Calculated properties

## a regular Ge-O bond near the interface of GeO2 on Ge(001), 1.4 Å into the amorphous GeO2 from interface 1, total charge 0, reaction: Ge-O + HF → Ge-F + H-O
r2SCAN+rVV10 results
remark: one path at one site in one model; may include a change elsewhere in the stack; the bonds that change differ from those named; not checked against measurements
formation energy of the final state from the neutral site and gas-phase HF: -0.53 eV